First-principles data

* carbon-depositing step CH₃N(C)CH₂CH₂N* → CH₃NCH₂CH₂N* + C* on mixed aluminum/nickel-terminated NiAl(110): r²SCAN+rVV10//rev-vdW-DF2 (remark: the same calculation in rev-vdW-DF2 missed its lab check) activation barrier from the adsorbed reactant 1.23 eV